Calculations on the reaction Ru(tmm)(CO)3 → Ru(tmm)(CO)2* + CO* (Ru(tmm)(CO)3 = tricarbonyl(trimethylenemethane)ruthenium) at a full inhibitor layer of ethanol (bound by EtOH → C2H5O* + ½ H2; 4.7 per nm²) on pristine Cu(111) (surface cell area 1.48 nm²) with r²SCAN+rVV10 (remark: the inhibitors move aside, over an unknown barrier) yield a Bader charge of the reacting Cu atom at the transition state of 0.13 e, a Bader charge of the reacting Ru atom at the transition state of 0.73 e and a Bader charge of the reacting C atom at the transition state of 0.73 e.